Simulation summary

1. Co(tmeda)(CH3)Cl adsorbed on Al/Co-terminated CoAl(110), tmeda: tetramethylethylenediamine: rev-vdW-DF2 (remark: some starts fell apart, so it may be short-lived) Co-Cl bond length within the adsorbate 2.38 Å